DFT results

| compound | symmetry | case | method | result |
|---|---|---|---|---|
| Pt4B | P4/nmm | (001) surface | r2SCAN | O adsorption energy (r2SCAN) -0.10 eV; C adsorption energy (r2SCAN) 1.66 eV; E_ads(C) − E_ads(O) (r2SCAN) 1.76 eV |
| A15 Mo3Si | - | slab: large | r2SCAN | O adsorption energy (r2SCAN) -1.64 eV |
| MnNi2Pt3 | Cmmm | (131) surface | r2SCAN | O adsorption energy (r2SCAN) 0.30 eV |
| hexagonal Os3Mn2Si(0001) surface | No. 189 | - | r2SCAN | O adsorption energy (r2SCAN) -1.00 eV; N adsorption energy (r2SCAN) -1.34 eV; E_ads(N) − E_ads(O) (r2SCAN) -0.34 eV |
| orthorhombic Ag2PdSe(110) surface | No. 63 | slab: large | r2SCAN | O adsorption energy (r2SCAN) 2.30 eV; OOH adsorption energy (r2SCAN) 3.67 eV; E_ads(O) − E_ads(OOH) (r²SCAN) -1.37 eV |
| tetragonal Ag2Pd(103) surface | No. 139 | slab: large | r2SCAN | O adsorption energy (r2SCAN) 1.66 eV; OH adsorption energy (r2SCAN) 0.48 eV; E_ads(O) − E_ads(OH) (r²SCAN) 1.17 eV |
| V3Ag | P4/nmm | (001) surface, slab: large | r2SCAN | O adsorption energy (r2SCAN) 0.14 eV |
| Fe3Co7 | P4/mmm | (110) surface | r2SCAN | O adsorption energy (r2SCAN) -0.67 eV |
| Fe4Pd4B | I4/mmm | (101) surface | r2SCAN | O adsorption energy (r2SCAN) -0.55 eV |
| triclinic Zn4Ru30MgSi(001) surface | No. 2 | - | r2SCAN | O adsorption energy (r2SCAN) -0.23 eV; C adsorption energy (r2SCAN) 2.97 eV; E_ads(C) − E_ads(O) (r2SCAN) 3.19 eV |
| FeNi6Pt2 | C2/m | (001) surface, slab: large | r2SCAN | O adsorption energy (r2SCAN) 0.91 eV |
| trigonal Nb4Ti4Sc2NaN11(0001) surface | No. 164 | slab: large | r2SCAN | O adsorption energy (r2SCAN) 2.03 eV |